formula & symmetry & case & method & lowest optical phonon at the zone centre (negative if imaginary) [cm⁻¹] \\
\hline
delafossite silver indium oxide & R-3m & - & MACE-MPA-0 (machine-learned potential) & 74.25 \\
Al5Nb & P6322 & - & PET-OMAD-S (machine-learned potential) & 150.8 \\
Zr2As3NS12 & Pm & - & PET-MAD-S 1.6 (machine-learned potential) & 39.74 \\
Al3Co & P4/mmm & - & PET-OMat-S (machine-learned potential) & 70.27 \\
ZrAgZnC2 & I-4m2 & -2.4% biaxial strain in the (001) plane, other dimensions held & PET-OMAD-S (machine-learned potential) & 60.53 \\
GaAlCO & R3m & under 5 GPa pressure & DFT-PBEsol & 142.7 \\
InAg & C2/m & +3% biaxial strain parallel to (001) & DFT-r2SCAN & 58.51 \\
SbPbPO6 & P312 & - & MACE-MPA-0 (machine-learned potential) & 72.70 \\
TiSi2C3 & P3m1 & - & PET-MAD-S 1.6 (machine-learned potential) & 92.70 \\
Bi4AgNd2Li & P-4m2 & - & PET-OMat-S (machine-learned potential) & 39.30 \\
Ag2CdGe & Fm-3m & - & SevenNet-l3i5 (machine-learned potential) & 74.90 \\
SnGeBi2Sb2S8 & P2 & - & MACE-MPA-0 (machine-learned potential) & -163.9 \\
PtHfS4 & P2/m & - & PET-MAD-S 1.6+D3(BJ) (machine-learned potential) & -26.32 \\
Hf3S5Se & - & sheet, -0.75% biaxial strain in its plane & DFT-PBEsol & 51.96 \\
rock salt hafnium carbide & Fm-3m & -0.5% biaxial strain parallel to (001) & SevenNet-0 (machine-learned potential) & 352.7 \\
ZnMgF4 & P-421m & - & DFT-PBE & 70.12 \\